Calculated properties

Crystal & System & Functional & Remark & Polar metal displacement u$_{armchair}$ at s = 0.1 Å [angstrom] & Polar metal displacement u$_{armchair}$ at s = 0.19 Å [angstrom] & Polar metal displacement u$_{armchair}$ at s = 0.29 Å [angstrom] & Polar metal displacement u$_{armchair}$ at s = 0.39 Å [angstrom] & Polar metal displacement u$_{armchair}$ at s = 0.53 Å [angstrom] \\
\hline
single SnSe sheet adopting the SnS crystal structure & at -2% strain along the zigzag axis with the other axis held, uniform polarization reversal at fixed lattice, s is the path length over all atoms & r2SCAN+rVV10 & not checked against measurements & 0.29 & 0.23 & 0.15 & 0.06 & 0.00 \\